According to SOGGA, FeCoSe (P-3m1) has a reflectivity at 589 nm of 56.03 %, a real refractive index (589 nm) of 3.002, an optical constant k at λ = 589 nm of 3.360, a real refractive index (193 nm) of 1.736 and an optical constant k at λ = 193 nm of 1.746. According to DFT-HSE06, HfVSe3Te (P3m1) (on the lattice of HfTaSe3Te) has a calculated band-gap energy of 0.00 eV.